Computed values

formula, symmetry, system, theory, remark, result
BaCaZn, -, "thin film exposing the (110) face, ca. 11 Å thick, outermost barium exchanged for strontium", HSE, -, DOS near EF (about ±0.2 eV) 0.771 states/eV per atom
melilite-type Sr2MnGe2OS6, -, "substitutional In on the Ge site, 1 of 8 replaced", HSE, not the ground state, net spin magnetisation per cell 19 Bohr magnetons; largest single-site spin moment (m_max) 4.437 Bohr magnetons
CoIn6Bi2, "P-62m, #189", "(10-10) facet, slab thickness = 13.8 Å", GGA-PBEsol, -, work function φ 4.21 eV
UAuCu4, "F-43m, #216", "neutral Au-on-U antisite, supercell of 24 atoms", DFT-LDA, not the ground state, DOS near EF (about ±0.4 eV) 1.256 states/eV per atom; spin polarization around the Fermi energy 54.97 %; net spin magnetisation per cell 4.639 Bohr magnetons; largest single-site spin moment (m_max) 1.374 Bohr magnetons
Sr2ScPt4Zn3, C222, "Cu substituting for Zn (5-fold site), 1 in 9", PET-MAD-S 1.6 (machine-learned potential), -, substitutional energy 0.71 eV
MgCdSn8Te10, P4/m, -, HSE, doubtful: it includes the strain energy of another functional's geometry, ΔH_mix relative to CdSn4Te5 (I4/m) and MgSn4Te5 (I4/m) 0.317 meV/atom
CaPt2B2C, "I4/mmm, #139", "neutral C vacancy, supercell of 30 atoms", r²SCAN, -, average displacement of first-nearest-neighbor atoms away from the defect site 0.262 Å; max. displacement of host atoms 0.262 Å
Hf2ZrTaSi2, "Fmm2, #42", "(1 1 0) facet, slab thickness = 4.5 Å", GGA-PBEsol, -, work function φ 3.85 eV